Simulation summary

Q: What does r2SCAN give for NiLu₂Si₃ (C222₁)?
A: The calculated density is 7.87 g/cm^3, the decomposition energy (negative if stable) is 9 meV atom⁻¹, the cohesion energy is 5.37 eV per atom and the total density of states (TDOS) at EF is 0.34 per eV per atom.

Task: estimate the r2SCAN result for CoV₂B₅ (Cmcm).
Answer: calculated density 5.78 g/cm^3, decomposition energy (negative if stable) 0 meV atom⁻¹, cohesion energy 6.29 eV per atom and total density of states (TDOS) at EF 0.38 per eV per atom

Task: estimate the r2SCAN+rVV10 result for β-InCl (Cmcm).
Answer: calculated density 4.08 g/cm^3, decomposition energy (negative if stable) 80 meV atom⁻¹ and cohesion energy 2.91 eV per atom
In the lab, it shows a density of 4.18 g/cm³ (red, 298 K). In the lab, InCl (P213) shows a cohesive energy of 2.95 eV per atom.

Task: estimate the PBE result for CaTa2O6 (P21/c).
Answer: calculated density 7.03 g/cm^3 and cohesion energy 7.07 eV per atom

Q: What does r2SCAN+rVV10 give for Ti₂NCl₂ MXene?
A: The calculated density is 3.96 g/cm^3, the decomposition energy (negative if stable) is -30 meV atom⁻¹, the cohesion energy is 5.42 eV per atom and the total density of states (TDOS) at EF is 0.31 per eV per atom.

Task: estimate the r2SCAN result for TiLi₂SiO₅ (P-1).
Answer: calculated density 2.95 g/cm^3 and cohesion energy 5.86 eV per atom

Q: What does rev-vdW-DF2 give for ordered Se₄I₀.₅Br₀.₅ (P1)?
A: The calculated density is 4.63 g/cm^3.

Task: estimate the r2SCAN+U result for VOCl (Pmmn).
Answer: calculated density 3.31 g/cm^3 and decomposition energy (negative if stable) -33 meV atom⁻¹
As measured, VOCl (Pmmn) has a density of 3340 kg/m³ (298 K).